Computed values

Formula	Symmetry	System	Functional	Remark	Electron affinity (EA) [eV]	experimental value
CdMg2O6Zn3	P31m, no. 157	(10-10) surface, 5.0 Å slab	LDA	-	3.91	-
Pt2SSe4TeTi	-	sheet	r²SCAN	-	4.75	-
CdHgSSe	P3m1	(11-20) surface, 4.2 Å film	PBEsol	-	3.96	-
GaSe	C2/m, no. 12	sheet, 1 monolayer	r²SCAN	-	3.46	GaSe (phase not stated): electron affinity 3.35 eV
orthorhombic O5V2	Pmmn, no. 59	(010) surface, 5.8 Å slab	LDA	-	5.55	O5V2 (Pmmn): electron affinity 6.46 eV
Cl2Sr	Pnnm, no. 58	(010) surface, 10.0 Å slab	PBEsol	-	2.46	-
ordered Mg0.5Zn0.5O	P3m1, no. 156	(11-20) surface, 6.5 Å slab	r2SCAN+rVV10	-	3.24	-
ordered Cd0.5Zn0.5Se0.5Te0.5	R3m, no. 160	(11-20) surface, 10.5 Å slab	LDA	-	4.25	-
BrInO	Pmmn, no. 59	sheet, 2-layer	HSE06@PBE	-	4.69	-
theta-Al2O3	C2/m	(001) surface, 10.9 Å film	HSE06	-	3.36	Al2O3 (amorphous): electron affinity 3 eV
CaCl2	R-3m, no. 166	sheet, 1 monolayer	HSE06@PBE	-	1.66	-
TaVO5	P21/m	(010) surface, 5.6 Å film	r2SCAN+rVV10	-	4.80	-
SnSiO4	Cmmm	(010) surface, 6.4 Å film	HSE06@PBE	-	5.37	-
moganite (O2Si)	-	(001) surface, 10.3 Å slab	PBE0@PBE	-	3.72	O2Si (amorphous): electron affinity 0.9 eV (300 K, approximate)
ordered AlP0.6As0.4	Imm2, no. 44	(010) surface, 9.8 Å slab	HSE06@PBE	-	4.43	-
rock-salt CsCl	Fm-3m	(001) surface, 3.4 Å film	PBE	-	1.26	-
H2MnO2	-	sheet	LDA	-	0.35	-
zinc-blende AsGa	-	(110) surface, 14.3 Å slab	PBEsol	-	4.10	electron affinity 4.07 eV (single crystal, (110) face, photoelectric threshold minus gap)
ordered SnPtS1.5Se2.5	Pm, no. 6	sheet, 2-layer	LDA	doubtful	5.08	-
AlInO3	R3c, no. 161	(11-20) surface, 10.3 Å slab	LDA	-	5.22	-
H2CdO2	-	sheet	r²SCAN	-	1.64	-
BiCl2CuS	Cmcm, no. 63	(100) surface, 6.0 Å slab	PBEsol+D3	-	4.55	-
wurtzite AlP	-	(10-10) surface, 6.7 Å slab	PBEsol	-	4.03	-
Sn2GeSeTe2	P3m1	(11-20) surface, 4.3 Å film	r²SCAN	-	3.81	-
ordered W0.5Mo0.5Te2	Cm, no. 8	sheet, 2-layer	PBE+D3(BJ)	doubtful	3.74	-
antifluorite Li2Se	-	(110) surface, 17.0 Å slab	PBE	-	2.13	-
ordered Sn0.5Ge0.5Se	Pmc21, no. 26	sheet, 2-layer	rev-vdW-DF2	doubtful	4.16	-
LiAgCl2	P4/mmm	(110) surface, 13.3 Å film	PBEsol	-	3.71	-
Ga2AlPAs2	Imm2	(010) surface, 17.8 Å film	PBEsol	-	4.35	-
F2Mg	-	(100) film, around 9 angstroms thick, outermost fluorine swapped out for chlorine	PBEsol	-	4.16	-
ordered GaP0.5As0.5	R3m, no. 160	(11-20) surface, 5.8 Å slab	LDA	-	5.20	-
Al2GaAs3	Imm2	(010) surface, 6.1 Å film	SCAN	-	4.83	-